Compound; System; Functional; Remark; Au 4f binding energy minus that of gold substituting for silicon in charge state -1 [eV]
diamond cubic Si; substitutional Se next to substitutional Au, charge -1, atom: Au with 3 Si at 2.34 Å and 1 Se at 2.73 Å, part of the defect; HSE06 ΔSCF on r2SCAN geometries; "such values missed their lab check, which had only other elements; the reference defect: the ground state's spin is unsure; one k-point can split like atoms by about 0.3 eV; the frozen core may make Au's shifts too large"; -1.05